Computed values

Crystal & Case & Functional & Remark & Result \\
\hline
reaction Rh(acac)(cod)* → Rh(cyclo[CH2CH2CHCHCH2CHCHCH])(acac)* + H* on Rh(111) & acac: acetylacetonate, cod: 1,5-cyclooctadiene & rev-vdW-DF2 & this method puts whole depositions too far uphill & Δ_rE for separately adsorbed species -0.28 eV \\
a-SiOC (9 at.% C, H-free, Si42C10O64 supercell) & reaction Si-C + H2 → Si-H + H-C of one molecule with one Si-C bond, local environment of one typical 1.89 Å bond: 3 O and 1 C around the attacked Si, 4 Si around the leaving C, whose remaining bonds make 107°, 114° and 117° with that bond & r2SCAN on r2SCAN+rVV10 geometries & the same calculation in r2SCAN+rVV10 missed its lab check on reaction energies; the glass is a bond-switching model & product-state energy with the free molecule plus empty glass as the zero of energy (negative = more stable) 1.65 eV \\
α-cristobalite SiO2(101) surface with 4.9 single silanols/nm² & etch step (*O)SiF3 + PF3(g) → *OPF2 + SiF4(g) (PF3 breaking the last Si-O back bond; once the site has reacted with 2 HF), lateral cell size: 1.63 nm² & rev-vdW-DF2//r2SCAN+rVV10 & not checked against measurements & reaction energy from separated reactants to separated products 0.04 eV \\
bare Co(0001) & reaction MoCl5 → MoCl5* (between the inhibitors) at a full inhibitor layer of acetic acid (bound by AcOH → C2H3O2* + ½ H2; 6.8 per nm²), less one molecule per cell,, 1.47 nm² cell & rev-vdW-DF2//r2SCAN+rVV10 & not checked against measurements; other bonds change too; the inhibitors move aside, over an unknown barrier & reaction energy before product desorption, relative to the separated reactants -2.18 eV \\
4H-SiC(0001), with one OH on each top Si atom & reaction O-H* + MoOCl4 → O-MoOCl3* + HCl, 0.98 nm² cell & optB88-vdW//r2SCAN+rVV10 & not checked against measurements; on the hexagonally stacked one of this polytype's two terraces & reaction energy before product desorption, relative to the separated reactants 0.31 eV; reaction energy from the separated reactants to the separated products 0.62 eV; ΔE_r for non-interacting reactants going to non-interacting products, with the surface annealed 0.18 eV; energy cost of desorbing the volatile by-product 0.31 eV \\
non-crystalline HfO2 with 6.7 surface OH groups per square nanometer & reaction O-H* + SiPh(OMe)3 → O-SiPh(OMe)2* + MeOH (SiPh(OMe)3 = trimethoxy(phenyl)silane), 1.19 nm² periodic slab model & rev-vdW-DF2//r2SCAN+rVV10 & not checked against measurements; one patch of a glass that a learned potential made & reaction energy before product desorption, relative to the separated reactants -1.06 eV; reaction energy from the separated reactants to the separated products -0.49 eV; energy cost of desorbing the volatile by-product 0.57 eV \\
the reaction CCCCHO* + O* → CCCCO* + OH* on Ru(10-11) & - & r2SCAN+rVV10//rev-vdW-DF2 & not checked against measurements & Δ_rE for separately adsorbed species 0.72 eV \\
reaction cyclo[CH2CHCHCHCHCH]* → C6H6* + H* on N/Ti-terminated TiN(100) & - & optB88-vdW//rev-vdW-DF2 & not checked against measurements & Δ_rE for separately adsorbed species 0.15 eV \\
bare Mo(110) surface & reaction SiMe2(nBu)(NMe2) → SiMe2(nBu)* + NMe2* (SiMe2(nBu)(NMe2) = butyl(dimethylamino)dimethylsilane), 1.12 nm² periodic slab model & rev-vdW-DF2//r2SCAN+rVV10 & not checked against measurements & ΔE_rxn (separated reactants → adsorbed products, surface annealed) -2.07 eV \\
amorphous TiO2 with 4.1 OH per nm² & reaction Mo(CO)6 → Mo(CO)5* + CO, 1.46 nm² cell & optB88-vdW//r2SCAN+rVV10 & not checked against measurements; one patch of a glass that a learned potential made & reaction energy before product desorption, relative to the separated reactants -0.05 eV; reaction energy from the separated reactants to the separated products 0.19 eV; energy cost of desorbing the volatile by-product 0.25 eV \\
hydrogenated a-SiCN containing 39 atom % H (Si36N22C28H54 supercell) & reaction Si-H + CH3OH → Si-OCH3 + H2 of one molecule with one Si-H bond, cleavage of one 1.5 Å bond chosen for a low-lying transition state, between an attacked Si bonded to 2 H, 1 N and 1 C and a leaving H bonded to 1 Si & rev-vdW-DF2 on r2SCAN+rVV10 geometries & the same calculation in r2SCAN+rVV10 missed its lab check on reaction energies; the glass is a bond-switching model & overall reaction energy from the separated molecule and glass to the reacted glass and gaseous by-product (negative if exothermic) -1.06 eV \\
non-crystalline Al2O3 with 7.2 surface OH groups per square nanometer & reaction Ru(tmm)(CO)3 → Ru(tmm)(CO)2* + CO (Ru(tmm)(CO)3 = tricarbonyl(trimethylenemethane)ruthenium) at a full inhibitor layer of acetic acid (bound by AcOH + OH* → C2H3O2* + H2O; 5.4 per nm²), 1.11 nm² periodic slab model & optB88-vdW//r2SCAN+rVV10 & not checked against measurements; a surface atom is drawn up, over an unknown barrier; one patch of a glass that a learned potential made; the reference layer relaxed to a lower form; the slab has a lower form & reaction energy before product desorption, relative to the separated reactants 1.60 eV; reaction energy from the separated reactants to the separated products 1.82 eV \\
Si(111):H with one H per top Si & etch step (*Si)2SiCl2 → the surface without it + SiCl2(g) (SiCl2 leaving; once the site has reacted with 1 HCl), in-plane supercell area: 1.15 nm2 & HSE06-D3(BJ)//r2SCAN+rVV10 & not checked against measurements & reaction energy excluding product desorption 2.75 eV \\
the reaction cyclo[CH(O)CHCHCHCH]* → (Cp)* + O* on Ir(211) & - & optB88-vdW//rev-vdW-DF2 & not checked against measurements & Δ_rE for separately adsorbed species -0.87 eV \\
*CHCHCHCHCHCH2CHC → *CHCHCHCHCHCHCHC + *H on theta-CuAl2(001) (Al-terminated) & - & rev-vdW-DF2 & not checked against measurements & Δ_rE for separately adsorbed species 0.21 eV \\
surface reaction Al(CH3CH(CH2)CH3)3Cl(ads) → Al(CH3CH(CH2)CH3)2Cl(ads) + CH3CH(CH2)CH3(ads) on NiAl(110) with mixed Al/Ni termination & - & optB88-vdW//rev-vdW-DF2 & this method puts whole depositions too far uphill & Δ_rE for separately adsorbed species -0.40 eV \\